Computed values

crystal, space group, system, method, remark, result
Hf(N(CH₃)₂)* + H* → Hf* + HN(CH₃)₂* on Hf/N-terminated HfN(100), -, -, rev-vdW-DF2, this method puts whole depositions too far uphill, reaction energy (each species adsorbed separately) 1.36 eV
interstitial hydrogen near the interface between SiO₂ and Si(111), -, "z = 0.1 Å into a-SiO₂ (z = 0 at interface 1), nearest bonded atoms 2 Si at q = +1 and 1 Si at q = -1", DFT-HSE06, one site in one model, "net spin moment (charge state -1) 0.00 μB; length of the H atom's shortest bond, to Si (charge state -1) 1.491 Å; intrinsic atomic orbital (IAO) charge of the H atom (charge state -1) -0.12 e"
grain boundary diffusion of Al along the Σ7 (321)[1̄11] symmetric tilt boundary in fcc Cu, -, -, DFT-PBEsol, the same calculation in r2SCAN missed its lab check, energy of the substitutional Al above the most stable state of Al there 0.00 eV; energy of the pair of substitutional Al and a vacancy on Cu sites above the most stable state of Al there 0.33 eV; energy of the Al interstitial or interstitialcy above the most stable state of Al there 0.56 eV
"Ge(001)-(2×1):H surface, apart from the reacting sites", -, "reaction CH2CH(CH3)2* → H* + CH2C(CH3)2(g) (β-hydride elimination; the group's β H atom goes to the Ge atom that bore the alkyl) at the two atoms of one dimer (Ge-CH2CH(CH3)2 and Ge-H), surface cell area 2.56 nm²", rev-vdW-DF2//r2SCAN+rVV10, not checked against measurements, activation barrier 2.69 eV; reverse barrier (from the adsorbed products) 1.64 eV
amorphous InZnO_x (In/Zn = 5/1), -, "O atom (neighbours Zn at 1.95 Å (which has 4 O), In at 2.14 Å (6 O), In at 2.15 Å (5 O), In at 2.47 Å (6 O)), pristine, quenched model 1, 1 eV broadening, energies calibrated against the measured ZnO peak", r2SCAN with half a core hole, not checked against measurements; a learned potential made the glass, peak cross-section of the O K-edge absorption (1st of 3 peaks) 1.22 Mb; peak cross-section of the O K-edge absorption (2nd of 3 peaks) 0.78 Mb; peak cross-section of the O K-edge absorption (3rd of 3 peaks) 0.79 Mb
a-SiO₂ between two TiN(001) contacts (1.7 extra O/nm²), -, O atom (bonded to 2 Si at 1.57 to 1.59 Å with an angle of 154°; 2.5 Å from the defect's centre; 3.4 Å into the amorphous SiO2 from the electrode's outer plane) at interstitial O (1.8 Å into the amorphous SiO2 from the electrode's outer plane) in a stack, PBEsol ΔSCF on r2SCAN geometries, atoms' shifts narrowly missed their lab check; one small model of the interface; the oxide's binding energies are probably too high, "core-level O 1s binding energy (from the Fermi level, calibrated to one measured line) 532.32 eV"
C, Fd-3m, "substitutional manganese, M_tot = 2 μ_B at q = +1, M_tot = 1 μ_B at q = 0", DD-r2SCAN, such values missed their lab check, "relaxation energy (charge +1, from the geometry of charge 0) 0.06 eV; Huang Rhys factor (charge +1, from the geometry of charge 0) 0.53; effective phonon energy (charge +1, along the +1/0 configuration coordinate) 111 meV; relaxation energy (charge 0, from the geometry of charge +1) 0.06 eV; Huang Rhys factor (charge 0, from the geometry of charge +1) 0.53; effective phonon energy (charge 0, along the +1/0 configuration coordinate) 113 meV"
Co atom dissolved interstitially in amorphous GeO₂, -, "charge state 0, averaged over the lowest-energy site in each cell", DFT-r2SCAN, this method missed its lab check; a learned potential made the glass, distance from Co to its nearest atom 1.85 Å
"Si(100)-(2×1) with every dimer capped by one OH and one H, the OH groups aligned on one side of the row", -, "N atom (in C12H31MoN4; bonded to C and Mo; one of 2 alike) of reacted Mo(NtBu)2(NMe2)2 (turned into C12H31MoN4 (with H from the slab, on O)), coverage 0.42 × 10¹⁴ cm⁻²", r2SCAN ΔSCF on r2SCAN+rVV10 geometries, "not checked against measurements; the surface is metastable, as it has a lower form; other products may be lower", initial-state part of the N 1s shift (relative to N bonded to C and Mo in gaseous Mo(NtBu)2(NMe2)2) 0.65 eV
gaseous GeCl2(SMe2), -, name: dichloro(dimethyl sulfide)germanium, binary-encounter-Bethe (BEB) theory on G0W0 levels//ωB97X-D3(BJ), not checked against measurements, total electron-impact ionization cross section at 70 eV 21.2 Å²; total electron-impact ionization cross section at 100 eV 20.0 Å²; total electron-impact ionization cross section at 200 eV 15.1 Å²; total electron-impact ionization cross section at 500 eV 8.52 Å²; total electron-impact ionization cross section at 1000 eV 5.08 Å²
As vacancy near the interface of pseudomorphic In₀.₅Ga₀.₅As on InP(001), -, "In₀.₅Ga₀.₅As side of interface 1, d = 0.8 Å, NN = 1 Ga + 3 In", TASK, one site in one model; the same calculation in HSE06 missed its lab check, transition level above valence band of In0.5Ga0.5As (+1/-1) 0.51 eV
"alpha-cristobalite SiO₂ (101) surface, single silanol coverage 4.9 /nm²", -, "reaction O-SbBr2* + H2O → O-SbBr(OH)* + HBr (co-reactant's ligand exchange; following O-H* + SbBr3 → O-SbBr2* + HBr; the grafted Sb is bonded to one O of the surface), surface cell area 1.63 nm²", RPBE//r2SCAN+rVV10, r2SCAN+rVV10 missed its lab check on barriers; a barrierless path may exist; a lower path may exist, "activation barrier (from the adsorbed state) 0.82 eV; transition-state energy (relative to the separated reactants) 0.59 eV; reverse barrier (from the adsorbed products) 0.10 eV; overall barrier (largest rise from any state to a later one, desorption included) 0.82 eV"
gaseous GeMeF2, -, name: difluoro(methyl)germanium, binary-encounter-Bethe (BEB) theory on Hartree-Fock orbitals with an ωB97M-V threshold, this method missed its lab check, peak total electron-impact ionization cross section 7.25 Å²
amorphous HfO₂ surface at a coverage of 6.7 F atoms per nm², -, "C atom (bonded to 3 H and Ga; C-Ga 1.94 Å) of intact adsorbed GaMe3, coverage 0.84 × 10¹⁴ cm⁻²", PBEsol ΔSCF on r2SCAN+rVV10 geometries, "not checked against measurements; one small patch, and a learned potential made the glass; the surface is metastable, as it has a lower form", core-level C 1s binding-energy shift (relative to C bonded to 3 H and Ga in gaseous GaMe3) -0.84 eV
tetragonal (P42/nmc) Hf0.5Zr0.5O2 with Tm on 12.5% of the cation sites and compensating vacancies on 3.12% of the O sites, -, "stress-free, one quasi-random Hf14Zr14Tm4O62 cell", r2SCAN+rVV10, this method missed its lab check, energy relative to the polar Pca21 phase -15.1 meV per formula unit
the reaction Ti(N(CH3)2)3Cp(g) + 5/2 SiH2Cl2(g) → TiSi2(s) + CpH(g) + 3 CH3NCH2(g) + 1/2 SiCl2(g) + 3/2 H2(g) + 4 HCl(g), -, -, ωB97M-V with measured sublimation enthalpies and rev-vdW-DF2's formation energy of the solid, this method missed its lab check, reaction enthalpy at 298 K 6.75 eV